First-principles data

a collision-limit estimate on ωB97M-V//PBE0-D3(BJ) gives the gas-phase reaction CoCl2(py) → CoCl2 + pyridine (py: pyridine) (remark: not checked against measurements) a common logarithm of an upper bound on the high-pressure-limit rate constant in s⁻¹ at 200 °C of 4.1, a common logarithm of an upper bound on the high-pressure-limit rate constant in s⁻¹ at 300 °C of 6.4 and a common logarithm of an upper bound on the high-pressure-limit rate constant in s⁻¹ at 400 °C of 8.1. CCSD(T)-corrected RPA+rSE//r2SCAN+rVV10 predicts that SiCl4 adsorbed on α-cristobalite SiO2(101) with 4.9 Si-CH3 per nm² (coverage 0.61 per nm², intact) (remark: not checked against measurements) has an adsorption energy, negative when adsorption is favourable of -0.27 eV. transition-state theory on rev-vdW-DF2//r2SCAN+rVV10 predicts that HfCl4 adsorbed on a full inhibitor layer of aniline (bound by aniline + OH* → C6H6N* + H2O; 4.2 per nm²) on Cu$_2$O(100) with 5.6 bridging OH/nm² (model of native copper oxide) (in-plane cell area 1.43 nm², pressure of the gas 10 Pa) (remark: not checked against measurements; the adsorbed precursor has a lower state, perhaps behind a barrier; with estimated vibrations) has a log10(equilibrium coverage) of the molecularly adsorbed species at 250 °C, as a fraction of sites and with reactions neglected of -10.1. scalar-relativistic r2SCAN predicts that an isolated neutral Br–Hg atom pair (lowest-energy state found, ratio of the interatomic potential to the unscreened nuclear repulsion) (remark: not checked against measurements) has a Coulomb screening function at an internuclear distance of 2.4 Å of -5.8e-05. GGA-PBEsol predicts that hexagonal BaCdGe in P6$_3$/mmc, hexagonal (cell and coordinates from the r²SCAN meta-GGA) has a ballistic conductance per unit area across the (0001) plane of 0.0388 ×10¹⁵ S/m², a ballistic conductance per unit area across the (10-10) plane of 0.0736 ×10¹⁵ S/m², a ballistic conductance per unit area across the (11-20) plane of 0.0741 ×10¹⁵ S/m² and a ballistic conductance per unit area across the (10-11) plane of 0.0701 ×10¹⁵ S/m². LC-ωPBE-D3(BJ)/SMD//B3LYP-D4 gives the wet chemical oxidation of the Si-Si bond in silicon (cluster model Si(SiH$_3$)(OH)F-SiH$_3$) by aqueous HO$_2$⁻ (microsolvated by 3 additional H2O, c(etchant) = 1 mol/L, oxidation in multiple steps) (remark: this method missed its lab check; the change with temperature is unreliable) a log10 of the Eyring rate constant per bond (s⁻¹) at 80 °C and 1 M etchant of 6.1. r²SCAN gives an O atom (bonded to 1 In and 3 Zn; 3.38 Å from the defect) at an O vacancy (charge +2; the missing O was bonded to 3 In; nearest metals In at 1.9 Å, In at 2.1 Å, In at 2.6 Å, Zn at 2.9 Å and Zn at 3.3 Å) in amorphous indium-zinc oxide (1:1 In:Zn) (remark: such values missed their lab check; a learned potential made the glass) a NQCC C_Q for ¹⁷O of -2.15 MHz and a quadrupolar asymmetry parameter η$_Q$ of 0.65. r²SCAN gives an O atom (bonded to 3 Ga; 2.52 Å from the defect) at an O vacancy (charge +2; the missing O was bonded to 3 Ga; nearest metals Ga at 2.6 Å, Ga at 2.8 Å, Ga at 2.8 Å, Ga at 3.0 Å and Ga at 3.2 Å) in Ga$_2$O$_3$ with an amorphous structure (remark: such values missed their lab check; a learned potential made the glass) a NQCC C_Q for ¹⁷O of 6.12 MHz and a quadrupolar asymmetry parameter η$_Q$ of 0.56. B3LYP-D4/C-PCM gives the first transition state in the aqueous cleavage of the Si-O bond of Si(OH)F2-OSi(OH)3 (a cluster model of SiO2) by water (3 further explicit waters, in pure water, associative path; at this point: Si-O forms) a distance between the central Si and the leaving O of 1.612 angstrom, an absolute value of the imaginary frequency of 172 1/cm, an interatomic distance r(Si-O) for the developing bond of 2.262 angstrom and an entering group–reaction centre–leaving group angle of 86 deg. CCSD(T)//ωB97X-D3(BJ) gives the splitting of a free CHFCl$_2$ molecule into neutral CHFCl and Cl fragments (remark: not checked against measurements) a dissociation energy at 0 K of 3.41 eV. RPBE//r2SCAN+rVV10 gives the reaction H* + H* → H2(g) (recombinative desorption; both atoms leave one Ge atom) with both atoms from the first of two neighbouring top atoms that aren't dimerised (GeH-H and GeH-H) on H-covered Si(001)-2×1, with its top three layers of Ge (2.36 nm² surface cell) (remark: r2SCAN+rVV10 missed its lab check on barriers) an activation energy of 1.56 eV and a reverse barrier height with respect to the products in their adsorbed state of 0.72 eV. r2SCAN with semicore states gives an O atom (bonded to 2 In and 1 Ga at 1.82 to 2.34 Å) in amorphous indium-gallium oxide (3:1 In:Ga) (pristine, quenched model 4) (remark: such values missed their lab check; a learned potential made the glass) a NQCC C_Q for ¹⁷O of 4.72 MHz. B2GP-PLYP-D3(BJ)//ωB97X-D3(BJ) gives gaseous HfMe (name: methylhafnium) (remark: not checked against measurements; more diffuse functions might bind the anion more; the ion is at best metastable) an EA_adiab of 0.03 eV and an anion VDE of 0.07 eV. r2SCAN+rVV10 gives one Cl2 molecule in organosilicate glass (SiCOH) with CH3/Si = 2/3 (Si$_{27}$C$_{18}$O$_{45}$H$_{54}$ model) (TS geometry at one supercell's bottleneck, centred 1.84 Å from the nearest atom of the empty host, with a closest Cl–H contact of 2.53 Å) (remark: the glass is a bond-switching model; for the intact gas, which may also react with the glass; a lower path may be missing) a maximum guest harmonic frequency in the frozen-host approximation of 550 1/cm, a 2nd highest guest harmonic frequency in the frozen-host approximation of 180 1/cm, a rigid-host harmonic frequency ω of guest mode 3 (in descending order of frequency) of 120 1/cm, a 4th highest guest harmonic frequency in the frozen-host approximation of 80 1/cm and a 5th highest guest harmonic frequency in the frozen-host approximation of 80 1/cm. r2SCAN-D4//ωB97X-D3(BJ) gives the splitting of a free ZrH$_4$ molecule into neutral ZrH$_3$ and H fragments (remark: not checked against measurements) a dissociation energy at 0 K of 2.98 eV. r²SCAN predicts that an O atom (bonded to 2 In and 2 Zn; 3.24 Å from the defect) at an O vacancy (charge 0; the missing O was bonded to 2 In and 2 Zn; nearest metals Zn at 1.5 Å, In at 1.9 Å, In at 2.4 Å, Zn at 2.6 Å and Zn at 3.0 Å) in amorphous indium-zinc oxide (1:3 In:Zn) (remark: not checked against measurements; a learned potential made the glass; it may ionize in a larger cell; includes a lasting rearrangement of the glass; with the core hole its sign may differ) has an O 1s BE shift (initial state only) vs. mean O BE of the defect-free film of -0.06 eV and an initial-state O 1s core-level binding energy shift relative to the same atom in the defect-free structure of -0.20 eV. ωB97M-V//ωB97X-D3(BJ) gives the gas-phase dissociation MnMe(CO)2⁺ → MnMe(CO) + CO⁺ (remark: not checked against measurements; a structure keeps a stray imaginary mode) a dissociation energy at 0 K of 8.36 eV. r2SCAN ΔSCF predicts that Ge on Si's site next to interstitial H in diamond cubic Si in Fd-3m (charge +1, atom: Ge with 1 H at 1.66 Å and 3 Si at 2.38 Å, part of the defect) (remark: such values missed their lab check; one k-point can split like atoms by about 0.3 eV) has an initial-state Ge 2p binding-energy shift with respect to the Ge_Si defect with charge 0 of 1.01 eV. HSE06-D3(BJ)//r2SCAN+rVV10 predicts that the reaction [C3H4F3S]* + MoO2Cl2 → Cl* + [C3H4F3S]MoO2Cl at a full inhibitor layer of CF3C2H4SH (bound by CF3C2H4SH + NH2* → C3H4SF3* + NH3; 3.4 per nm²), less one molecule per cell, on NH$_2$/NH-terminated amorphous Si$_3$N$_4$ (4.3 NH$_2$/nm², 4.3 NH/nm²) (1.16 nm² supercell) (remark: not checked against measurements; its edge-sharing tetrahedra may be unusually reactive; one patch of a glass that a learned potential made; the reference layer relaxed to a lower form; the slab has a lower form) has a ΔE$_r$ for non-interacting reactants going to non-interacting products of 0.40 eV. r²SCAN predicts that the complex formed by a missing Hf atom and an interstitial H atom in hafnon (hafnium silicate) (charge -1, C1 symmetry, local vibrational mode: the 3rd highest of 3 found about its light atoms, in a phonon gap) (remark: its lab check passed, but had no case like this; further local modes may be missing; may lie within the host's longitudinal optical band) has a change in harmonic vibrational frequency upon ¹⁸O labeling of the ¹⁶O atom of the defect of -7.6 1/cm. rev-vdW-DF2 predicts that the decomposition of surface-bound AlCl$_2$ to surface-bound AlCl and chlorine adatom on Ni(111) (remark: this method puts whole depositions too far uphill) has a reaction energy at infinite separation of the adsorbed species of -0.25 eV. HSE gives tetragonal (P42/nmc) ZrO2 with Zn on 3.12% of the cation sites and W on 3.12% of the cation sites (stress-free, one quasi-random Zr30ZnWO64 cell) (remark: not checked against measurements; the tetragonal cell is distorted, and is tetragonal only on average) a shortest pseudocubic lattice parameter of 5.075 angstrom, a second-longest pseudocubic lattice parameter of 5.077 angstrom and a longest pseudocubic lattice parameter of 5.240 angstrom. transition-state theory on optB88-vdW//r2SCAN+rVV10 predicts that the reaction O-H* + Ru(tmm)(CO)3 → O-Ru(CO)3(tmm·H)* (Ru(tmm)(CO)3 = tricarbonyl(trimethylenemethane)ruthenium) at a full inhibitor layer of acetylacetone (enol) (bound by Hacac + OH* → C5H7O2* + H2O; 3.3 per nm²) on amorphous HfO$_2$ with 6.7 OH/nm² (in-plane cell area 1.19 nm², pressure of the gas 10 Pa) (remark: not checked against measurements; a higher saddle may lie on the way; a surface atom is drawn up, over an unknown barrier; an unconfirmed saddle; one patch of a glass that a learned potential made; with estimated vibrations) has a log10 of the rate constant from the adsorbed state in s⁻¹ at 250 °C of -14.4. LAK on r2SCAN geometries predicts that a Zn atom (neighbours O at 1.91, 1.94 and 2.01 Å; H at 1.68 Å; nearest metal Zn at 2.91 Å; 1.68 Å from the defect) at interstitial H (charge -1; as H on metal; nearest metals Zn at 1.7 Å, In at 2.0 Å, In at 2.8 Å, In at 3.0 Å and Zn at 3.1 Å) in amorphous In-Ga-Zn-O (In:Ga:Zn = 5:1:6) (remark: such values missed their lab check; a learned potential made the glass; usually not the lowest form at this charge) has a QCC C_Q for Zn-67 of -18.1 MHz and a quadrupolar asymmetry parameter η$_Q$ of 0.43.